Computed values

Task: estimate the r²SCAN result for InAl₂C (indium aluminum carbide) in P6₃/mmc (under 4 GPa).
Answer: unit cell dimension a 3.094 Å, c lattice constant 13.75 Å, theoretical density 5.270 g cm⁻³, mean nearest-neighbour (NN) spacing 2.294 Å, shortest Al–neighbor distance in the first coordination shell 2.058 Å and longest Al bond length in the first coordination shell 2.058 Å

Task: estimate the RPA@PBEsol result for PtPd3 in Cmmm (remark: doubtful: it includes the strain energy of another functional's geometry).
Answer: formation energy per atom -0.04 eV per atom

Q: What does HSE06 give for AlAgMo₂O₈ (aluminum silver molybdenum oxide) in P-3m1?
A: The calculated energy band gap is 4.91 eV.

Q: What does r²SCAN give for PbGeTeO₆ in P312?
A: The CBM effective mass is 0.42 m₀.

Task: estimate the PBEsol result for Hf2ZrN in Cmmm.
Answer: shear sound speed (polycrystalline) 2.536 km/s and Debye temperature (elastic) 326.1 K

Q: What does PET-OMat-S+D3(BJ) (machine-learned potential) give for Ag₃PSe₄ in Pmn2₁ ((001)-plane biaxial strain: -3%)?
A: The E(ε) − E(0) is 9.744 meV atom⁻¹ and the average in-plane stress (σxx + σyy)/2 (tensile > 0) is -2.218 GPa.

Q: What does r²SCAN give for TiGeO4 in P-4m2?
A: The volume per atom is 9.9 A^3/atom.

Q: What does HSE06 give for Ba2Ni2Pd2Sb3 in I-4m2?
A: The volume per atom is 24.3 A^3/atom.